Computed values

[HSE06] Cl₈MgO₆Tb₆ (#115) (remark: 4f levels left out): calculated minimum direct band gap = 5.85 eV
[HSE06] Cl₆GeRb₂ (#225): calculated minimum direct band gap = 3.26 eV
[HSE06] BiF₆H₃ (#146): calculated minimum direct band gap = 8.07 eV, density ρ = 4.32 g/cm³, energy relative to competing phases = 17 meV per atom
[HSE06] Ga₃PTe₃ (#20): calculated minimum direct band gap = 0.68 eV, density ρ = 5.34 g/cm³
[HSE06] VSbO4 (Pnna): calculated minimum direct band gap = 2.51 eV
[HSE06] Ca₃Cl₃Ir (#221): calculated minimum direct band gap = 2.49 eV
[HSE06] Li2S (Pnma): calculated minimum direct band gap = 5.18 eV
[r2SCAN] chalcopyrite AgAlS₂: calculated minimum direct band gap = 2.53 eV [observed: band gap = 3.13 eV (chalcopyrite)]
[HSE06] H₂O₄Pb₃ (#114): calculated minimum direct band gap = 3.87 eV, calculated E_g (with SOC) = 3.54 eV
[HSE06] RbS₂Sc (#166): calculated minimum direct band gap = 3.68 eV
[HSE06] Ba₂ClCsS₄Sn (#140): calculated minimum direct band gap = 3.44 eV
[HSE06] Ca₂F₁₀Hg₃Zn₂ (#2): calculated minimum direct band gap = 3.34 eV
[HSE06] H₂I₂PtRb₂ (#25): calculated minimum direct band gap = 3.72 eV
[r2SCAN] O₅PTa (#33): calculated minimum direct band gap = 3.66 eV
[HSE06] KSeO2F (P21/m): calculated minimum direct band gap = 4.80 eV
[HSE06+D3] AgAuCl₄ (#15): calculated minimum direct band gap = 1.95 eV, density ρ = 5.14 g/cm³, energy relative to competing phases = -45 meV per atom